Simulation summary

[PBE] HfTiC (Cmmm, orthorhombic) (remark: without LO-TO splitting): highest zone-center phonon = 643 cm-1
[PET-OMat-S (machine-learned potential)] InGaAl2Sb4 (Cm, monoclinic) (remark: without LO-TO splitting): highest zone-center phonon = 300 cm-1
[rVV10] carbon (C) (R-3m, rhombohedral), ultrathin sheet, 2 layers (remark: without LO-TO splitting): highest zone-center phonon = 1552 cm-1
[MACE-MPA-0+D3(BJ) (machine-learned potential)] Sn3S2Se4 (Cm, monoclinic) (remark: without LO-TO splitting): highest zone-center phonon = 291 cm-1
[MACE-MPA-0+D3(BJ) (machine-learned potential)] ScCu2AlO4 (C2/m, monoclinic) (remark: without LO-TO splitting): highest zone-center phonon = 720 cm-1
[SevenNet-0 (machine-learned potential)] PdNiSi2 (Pmn21, orthorhombic) (remark: doubtful: it relaxed to a cell whose proportions differ from the given one's by over 8%; without LO-TO splitting): highest zone-center phonon = 372 cm-1
[PET-OMat-S (machine-learned potential)] PtNiGeSi (Pmn21, orthorhombic) (remark: without LO-TO splitting): highest zone-center phonon = 430 cm-1
[r²SCAN] Mg2CdZnO4 (Amm2, orthorhombic) (remark: without LO-TO splitting): highest zone-center phonon = 604 cm-1
[LDA] GaAlAsSb (R3m, rhombohedral) (remark: without LO-TO splitting): highest zone-center phonon = 330 cm-1
[PBE] Y2Sc2InN5 (I4/mmm) (remark: without LO-TO splitting): highest zone-center phonon = 622 cm-1
[PET-OMAD-S (machine-learned potential)] Ga2AlAs2Sb (Imm2, orthorhombic) (remark: without LO-TO splitting): highest zone-center phonon = 348 cm-1
[PBEsol] Pb2CGe (R3m) (remark: without LO-TO splitting): highest zone-center phonon = 444 cm-1
[PBEsol] Li2GaAlO4 (C2/m, monoclinic) (remark: without LO-TO splitting): highest zone-center phonon = 632 cm-1
[SevenNet-0 (machine-learned potential)] NaYBi (I4/mmm) (remark: without LO-TO splitting): highest zone-center phonon = 140 cm-1
[LDA] Cd2HgCl6 (C2/m, monoclinic) (remark: without LO-TO splitting): highest zone-center phonon = 233 cm-1
[PET-OMat-S (machine-learned potential)] ThRu2Ge2 (I4/mmm, tetragonal) (remark: without LO-TO splitting): highest zone-center phonon = 279 cm-1